non-crystalline CaMgSi$_2$O$_6$, reaction Mg-O + H2O → Mg-OH + H-O of one molecule with one Mg-O bond, at one 1.91 Å bond picked as typical, with the attacked Mg bonded to 4 O, and the leaving O to 1 Si, 1 Mg and 1 Ca at angles of 98° and 142° to the bond, in the product
functional: r2SCAN+rVV10
remark: a learned potential made the glass; other bonds change too; the attacked bond doesn't fully break
distance between the attacked Mg and the leaving O: 2.15 Å
r(Mg_attacked–O_molecule): 1.96 Å
distance d(O–H) between the molecule's O and the H being transferred: 3.09 Å
distance of the transferred hydrogen atom from the leaving oxygen atom: 1.00 Å

amorphous MgSiO3, reaction Mg-O + H2O → Mg-OH + H-O of one molecule with one Mg-O bond, at one 1.91 Å bond picked for a low transition state, with the attacked Mg bonded to 5 O, and the leaving O to 1 Si and 2 Mg at angles of 88° and 170° to the bond, in the product
functional: r2SCAN+rVV10
remark: a learned potential made the glass; other bonds change too; the attacked bond doesn't fully break
distance between the attacked Mg and the leaving O: 2.15 Å
r(Mg_attacked–O_molecule): 2.00 Å
distance d(O–H) between the molecule's O and the H being transferred: 2.83 Å
distance of the transferred hydrogen atom from the leaving oxygen atom: 0.98 Å